compound  space group  system  theory  remark  result
SrAg2BiF8  P-1  -  DFT-r2SCAN  -  a-axis lattice constant 4.067 Å; unit-cell parameter b 5.605 Å; length of lattice vector c 7.997 Å
Ge3Si2 (001)  I41/amd  20.9 Å film, hydrogen-capped  DFT-HSE06  -  distance between the slab's top and bottom atomic planes, not counting H 19.51 Å; closest contact distance among atoms other than hydrogen 2.374 Å
Bi2Pd  Fm-3m  neutral Pd vacancy (V(Pd)), 24-atom cell  DFT-r2SCAN  -  mean outward NN displacement Δr around the defect -0.022 Å; largest atomic shift in the host crystal 0.029 Å
Ag3AuSn4Sb4  Pc  -  optPBE-vdW  doubtful: it includes the strain energy of another functional's geometry  formation energy referenced to the Pbca phases of AuSnSb and AgSnSb 18.13 meV/atom
Al5P2Sb3  Imm2  neutral Sb vacancy (site 1 of 2), 30-atom cell  rev-vdW-DF2  -  theoretical HOMO-LUMO gap 0.000 eV
Co8B3C  C2/m  -  DFT-r2SCAN  doubtful: the cell and its end members may not have kept one structure  formation energy referenced to the Pnnm phases of Co2C and Co2B 68.82 meV/atom
La2Pt4GaAl3  P-4m2  neutral Al vacancy (V(Al)) (5-fold site), 40-atom cell  DFT-r2SCAN  -  electronic DOS in a window of about ±0.4 eV centered on the Fermi energy 0.621 states/eV per atom
NaBa2Ta3O9  P-3m1  -  DFT-PBEsol  -  electronic DOS in a window of about ±0.4 eV centered on the Fermi energy 0.190 states/eV per atom
VTeI  P21/m  -  r2SCAN+D3(BJ)  -  net magnetization 0.67 μ_B/atom
wurtz-kesterite Li2CoSnS4  -  Na incorporated on the Li sublattice (Na(Li)) (site 2 of 2), 1 in 8  DFT-r2SCAN  -  total magnetic moment per cell 12 μB; highest spin magnetic moment among all atomic sites 2.422 μB
Li2ZrF6  P-31m  (10-11) surface, 9.5 Å film  HISS  -  valence band maximum below the vacuum level 12.26 eV
tau-Co20Al3B6  -  O incorporated on the B sublattice (O(B)), 1 in 6  DFT-PBEsol  -  substitution energy E_sub 1.28 eV